Within r2SCAN+rVV10, Y-doped polar orthorhombic HfO<sub>2</sub> (Pca2₁) with Y on 12.5% of cation sites and charge-compensating vacancies on 3.12% of O sites (epitaxial constraint: polar phase (001), biaxial strain 0%, orientation of lowest energy for this phase, 1 SQS, Hf<sub>28</sub>Y<sub>4</sub>O<sub>62</sub>) is found to have a mean Bader charge of Y of 2.25 e, a mean Bader charge of Hf of 2.72 e and a mean Bader charge of O of -1.37 e.

Within r2SCAN+rVV10, Y-doped polar orthorhombic ZrO<sub>2</sub> (Pca2₁) with Y on 12.5% of cation sites and charge-compensating vacancies on 3.12% of O sites ((001) epitaxial film, -2% biaxial strain, alloy modeled by one Zr<sub>28</sub>Y<sub>4</sub>O<sub>62</sub> SQS) (remark: a more distorted form of the stress-free polar phase is lower) is found to have a mean Bader charge of Y of 2.25 e, a mean Bader charge of Zr of 2.67 e and a mean Bader charge of O of -1.35 e.

Within r2SCAN+rVV10, Y-doped polar orthorhombic Hf<sub>0.5</sub>Zr<sub>0.5</sub>O<sub>2</sub> (Pca2₁) with Y on 12.5% of cation sites and charge-compensating vacancies on 3.12% of O sites (epitaxial constraint: polar phase (001), biaxial strain 0%, orientation of lowest energy for this phase, 1 SQS, Hf<sub>14</sub>Zr<sub>14</sub>Y<sub>4</sub>O<sub>62</sub>) is found to have a mean Bader charge of Y of 2.25 e, a mean Bader charge of Hf of 2.72 e, a mean Bader charge of Zr of 2.68 e and a mean Bader charge of O of -1.36 e.

(Y, H)-codoped HfO<sub>2</sub> in the antipolar Pbca structure (6.25% cation and 3.12% anion substitution, respectively) (zero external stress, random alloy modelled by one Hf<sub>30</sub>Y<sub>2</sub>O<sub>62</sub>H<sub>2</sub> SQS) was studied in r2SCAN+rVV10, where its mean Bader charge of Y equals 2.22 e, its mean Bader charge of Hf equals 2.72 e, its mean Bader charge of O equals -1.37 e and its mean Bader charge of H equals -0.66 e.